Mg4SeSTe2 [I-4] by DFT (r2SCAN) → calculated E_gap 3.02 eV
W2PbK2O8 [#166] by evGW@r2SCAN → calculated E_gap 6.22 eV
TlScGeCl6, (11-20) slab, approximately 10 Å thick, indexed in the ordered unit cell, with F on the outermost Cl sites by DFT (r2SCAN) → calculated E_gap 3.37 eV
Al2GaNP2 [#44] by r2SCANh → calculated E_gap 1.37 eV
Fe2Co3Pd3 [P3m1] by HISS → calculated E_gap 0.00 eV
calcium zirconate, (010) slab, approximately 10 Å thick, indexed in the ordered unit cell, with Zn on the outermost Ca sites by hybrid DFT (HSE06) → calculated E_gap 3.78 eV
CoTeBr [#160] by HISS → calculated E_gap 1.76 eV
CuNiYLa [#38], (010) slab, 5.6 Å thick layer by hybrid DFT (HSE06) → calculated E_gap 0.00 eV
Cu3Mg2P [#194] by DFT (r2SCAN) → calculated E_gap 0.00 eV
Ir4Mn [#87], (110) slab, 4.2 Å thick layer by DFT-PBEsol (remark: not the ground state) → calculated E_gap 0.00 eV
ordered SnS0.2Se0.8 [#139], (100) slab, 8.4 Å thick layer by HISS → calculated E_gap 1.37 eV
BaLaPd2Sb2 [P-3m1] by WC → calculated E_gap 0.00 eV
IrV2Te6 [#12], (100) slab, 9.6 Å thick layer by HSEsol → calculated E_gap 0.00 eV
Ga3NiRh2Hf3 [#189], (10-10) slab, 6.1 Å thick layer by hybrid DFT (HSE06) → calculated E_gap 0.00 eV
InAuHf [#63], (001) slab, 8.4 Å thick layer by r2SCAN+SOC → calculated E_gap 0.00 eV
Gd2S3 [Pnma], (001) surface, 15.1 Å film by DFT-PBEsol → calculated E_gap 0.84 eV; vs experiment: bulk Gd2S3 (phase not stated): band gap = 2.55 eV
Ga2AlNi6Y6 [#71] by DFT (r2SCAN) → calculated E_gap 0.00 eV
K2NaSbO4 [I-4], (100) surface, 9.2 Å film by DFT (LDA) → calculated E_gap 2.58 eV
zirconium monosulfide [#109] by HSE03 → calculated E_gap 0.28 eV; vs experiment: ZrS (NaCl type, Fm-3m): band gap = 0 eV (a metal, no gap)
MoNb [#129], (100) slab, 4.5 Å thick layer by hybrid DFT (HSE06) → calculated E_gap 0.00 eV
ordered Hf0.25Ti0.75As0.5P0.5 [#156], (11-20) slab, 3.6 Å thick layer by hybrid DFT (HSE06) → calculated E_gap 0.00 eV
In4NP3, (11-20) slab, thickness ≈ 10 Å, As substituted for the outermost P by hybrid DFT (HSE06) → calculated E_gap 1.25 eV
MoSi2-type Al2Os, (001) slab, 8.3 Å thick layer by hybrid DFT (HSE06) → calculated E_gap 0.00 eV
Pb2MgS2Se [#164] by HISS → calculated E_gap 0.95 eV